Calculated properties

Ca (space group Im-3m) / r²SCAN / phonon-limited resistivity at 300 K along the most conductive direction (r2SCAN, with any spin-orbit correction): 9.06 μΩ-cm
Ti6ON2 (space group Pnnm), spin-orbit: if heavy / r²SCAN / phonon-limited resistivity at 300 K along the most conductive direction (r2SCAN, with any spin-orbit correction): 19.12 μΩ-cm / maximum-to-minimum directional resistivity ratio from r2SCAN with any spin-orbit coupling correction: 2.58 / phonon-limited resistivity at 77 K from the Ziman formula (r2SCAN, including any spin-orbit correction): 2.14 μΩ-cm / d ln ρ_e-ph/dT at T = 300 K (r2SCAN, SOC-corrected where applicable): 0.447 % per K / Drude relaxation time at 300 K (r2SCAN, with any spin-orbit correction): 16.8 fs / unscreened plasma frequency (r2SCAN, spin-orbit corrected where applicable): 3.04 eV
Al2C2NTi5 (space group R-3m) / r²SCAN / phonon-limited resistivity at 300 K along the most conductive direction (r2SCAN, with any spin-orbit correction): 22.21 μΩ-cm
Ba3Nb2S7 (space group I4/mmm) / r²SCAN / phonon-limited resistivity at 300 K along the most conductive direction (r2SCAN, with any spin-orbit correction): 37.86 μΩ-cm
CLa3S2 (space group Fddd) / r²SCAN / phonon-limited resistivity at 300 K along the most conductive direction (r2SCAN, with any spin-orbit correction): 46.94 μΩ-cm
Ca2Cu2Ga (space group Immm) / r²SCAN / phonon-limited resistivity at 300 K along the most conductive direction (r2SCAN, with any spin-orbit correction): 11.24 μΩ-cm
Nb7B4C4 (space group Immm) / r²SCAN / phonon-limited resistivity at 300 K along the most conductive direction (r2SCAN, with any spin-orbit correction): 20.82 μΩ-cm
MgZr3 (space group Pm-3n) / r²SCAN / phonon-limited resistivity at 300 K along the most conductive direction (r2SCAN, with any spin-orbit correction): 80.22 μΩ-cm
Ge2MgSc2 (space group P4/mbm) / r²SCAN / phonon-limited resistivity at 300 K along the most conductive direction (r2SCAN, with any spin-orbit correction): 22.24 μΩ-cm
Ca2InPd2 (space group C2/c) / r²SCAN / phonon-limited resistivity at 300 K along the most conductive direction (r2SCAN, with any spin-orbit correction): 12.28 μΩ-cm
Heusler AlPd2Sc (space group Fm-3m) / r²SCAN / phonon-limited resistivity at 300 K along the most conductive direction (r2SCAN, with any spin-orbit correction): 19.49 μΩ-cm
N2Ti3 (space group R-3c) / r²SCAN / phonon-limited resistivity at 300 K along the most conductive direction (r2SCAN, with any spin-orbit correction): 35.63 μΩ-cm
Al3Ru2 (space group I4/mmm) / r²SCAN / phonon-limited resistivity at 300 K along the most conductive direction (r2SCAN, with any spin-orbit correction): 6.44 μΩ-cm
C3NZr4 (space group R-3m) / r²SCAN / phonon-limited resistivity at 300 K along the most conductive direction (r2SCAN, with any spin-orbit correction): 11.76 μΩ-cm
GaGe3La2Pd4 (space group P4mm), spin-orbit: if heavy / r²SCAN / phonon-limited resistivity at 300 K along the most conductive direction (r2SCAN, with any spin-orbit correction): 52.25 μΩ-cm / maximum-to-minimum directional resistivity ratio from r2SCAN with any spin-orbit coupling correction: 1.46 / phonon-limited resistivity at 77 K from the Ziman formula (r2SCAN, including any spin-orbit correction): 14.39 μΩ-cm / d ln ρ_e-ph/dT at T = 300 K (r2SCAN, SOC-corrected where applicable): 0.343 % per K / Drude relaxation time at 300 K (r2SCAN, with any spin-orbit correction): 4.0 fs / r2SCAN plasma frequency: 4.29 eV
AsLaNNi2 (space group Cmcm) / r²SCAN / phonon-limited resistivity at 300 K along the most conductive direction (r2SCAN, with any spin-orbit correction): 34.31 μΩ-cm